| formula | symmetry | method | result |
|---|---|---|---|
| YCo$_3$Al$_2$ | P6/mmm, #191 | r2SCAN meta-GGA | worst-axis ρ$_{0λ}$ 30.8 ×10⁻¹⁶ Ω m² |
| ScCo$_2$B$_2$C | I4/mmm, #139 | r2SCAN meta-GGA | worst-axis ρ$_{0λ}$ 48.7 ×10⁻¹⁶ Ω m² |
| ZrFe$_4$Al$_8$ | I4/mmm, #139 | r2SCAN meta-GGA | worst-axis ρ$_{0λ}$ 22.8 ×10⁻¹⁶ Ω m²; transport spin polarization P$_t$ 33 % |
| Zr4AsTe5 | C2/m | r2SCAN+rVV10 | worst-axis ρ$_{0λ}$ 137 ×10⁻¹⁶ Ω m² |
| Au$_2$NbAl | P4/mmm, #123 | r2SCAN meta-GGA | worst-axis ρ$_{0λ}$ 13.6 ×10⁻¹⁶ Ω m² |
| MoCrIr$_2$ | P4/mmm, #123 | r2SCAN meta-GGA | worst-axis ρ$_{0λ}$ 11.4 ×10⁻¹⁶ Ω m² |
| ordered Hf$_{0.2}$Zr$_{0.8}$Ru | P4/mmm, #123 | r2SCAN meta-GGA | worst-axis ρ$_{0λ}$ 21.1 ×10⁻¹⁶ Ω m² |
| YbHfP2 | R-3m | r2SCAN meta-GGA | worst-axis ρ$_{0λ}$ 35.8 ×10⁻¹⁶ Ω m² |
| Sr$_3$Ag$_8$Zn$_3$ | C2/m, #12 | r2SCAN meta-GGA | worst-axis ρ$_{0λ}$ 23.7 ×10⁻¹⁶ Ω m² |
| Fe$_2$Rh$_3$Si | Cmmm, #65 | r2SCAN meta-GGA | worst-axis ρ$_{0λ}$ 21.3 ×10⁻¹⁶ Ω m²; transport spin polarization P$_t$ 54 % |
| Y$_4$PTeS$_2$ | P2/m, #10 | r2SCAN meta-GGA | worst-axis ρ$_{0λ}$ 37.4 ×10⁻¹⁶ Ω m² |
| MgPtAu$_2$ | P4/mmm, #123 | r2SCAN meta-GGA | worst-axis ρ$_{0λ}$ 29.6 ×10⁻¹⁶ Ω m² |
| LaMg$_8$Cu$_4$ | I4/mmm, #139 | r2SCAN meta-GGA | worst-axis ρ$_{0λ}$ 15.4 ×10⁻¹⁶ Ω m² |
| YbPtZn | Pnma, #62 | r2SCAN meta-GGA | worst-axis ρ$_{0λ}$ 20.0 ×10⁻¹⁶ Ω m² |
| Zr10CuSn7 | P-31m | r2SCAN meta-GGA | worst-axis ρ$_{0λ}$ 41.8 ×10⁻¹⁶ Ω m² |
| ScNb$_3$Sn$_2$C$_2$ | P3m1, #156 | r2SCAN meta-GGA | worst-axis ρ$_{0λ}$ 49.1 ×10⁻¹⁶ Ω m² |
| Zr | P63/mmc | r2SCAN meta-GGA | worst-axis ρ$_{0λ}$ 13.0 ×10⁻¹⁶ Ω m² |
| Sc4Mg3Rh | P4/mmm | r2SCAN meta-GGA | worst-axis ρ$_{0λ}$ 16.0 ×10⁻¹⁶ Ω m² |
| Sc5Au4In | P4/mmm | r2SCAN meta-GGA | worst-axis ρ$_{0λ}$ 14.8 ×10⁻¹⁶ Ω m² |
| La$_8$CoPd$_2$ | C2/m, #12 | r2SCAN meta-GGA | worst-axis ρ$_{0λ}$ 39.1 ×10⁻¹⁶ Ω m²; transport spin polarization P$_t$ 16 % |
| CrSeS | R3m | r2SCAN+rVV10 | worst-axis ρ$_{0λ}$ 62.7 ×10⁻¹⁶ Ω m²; transport spin polarization P$_t$ 35 % |
| Ni$_3$RhAl$_4$ | P4/mmm, #123 | r2SCAN meta-GGA | worst-axis ρ$_{0λ}$ 15.1 ×10⁻¹⁶ Ω m² |
| CoRhAs | Pnma | r2SCAN meta-GGA | worst-axis ρ$_{0λ}$ 25.1 ×10⁻¹⁶ Ω m²; transport spin polarization P$_t$ 33 % |
| Sc$_2$Ni$_2$Bi | P4/mbm, #127 | r2SCAN meta-GGA | worst-axis ρ$_{0λ}$ 23.4 ×10⁻¹⁶ Ω m² |
| Ca$_2$MgNi$_4$Sb$_3$ | P$\bar{4}$m2, #115 | r2SCAN meta-GGA | worst-axis ρ$_{0λ}$ 19.4 ×10⁻¹⁶ Ω m² |
| Ti$_2$N | P$\bar{3}$m1, #164 | r2SCAN meta-GGA | worst-axis ρ$_{0λ}$ 11.9 ×10⁻¹⁶ Ω m²; transport spin polarization P$_t$ -1 % |
| WFePt$_6$ | C2/m, #12 | r2SCAN meta-GGA | worst-axis ρ$_{0λ}$ 15.4 ×10⁻¹⁶ Ω m²; transport spin polarization P$_t$ 4 % |
| La$_6$MgCo$_3$ | Cmc2$_1$, #36 | r2SCAN meta-GGA | worst-axis ρ$_{0λ}$ 60.7 ×10⁻¹⁶ Ω m² |
| Bi4As3S | Pm | r2SCAN+rVV10 | worst-axis ρ$_{0λ}$ 30.8 ×10⁻¹⁶ Ω m² |
| FeAgAl2 | P4/mmm | r2SCAN meta-GGA | worst-axis ρ$_{0λ}$ 23.9 ×10⁻¹⁶ Ω m² |
| Ca$_3$RhGa$_3$Ge$_2$ | P$\bar{6}$2m, #189 | r2SCAN meta-GGA | worst-axis ρ$_{0λ}$ 18.3 ×10⁻¹⁶ Ω m² |
| Y$_3$Co$_7$Cu$_2$ | R$\bar{3}$m, #166 | r2SCAN meta-GGA | worst-axis ρ$_{0λ}$ 20.5 ×10⁻¹⁶ Ω m²; transport spin polarization P$_t$ 49 % |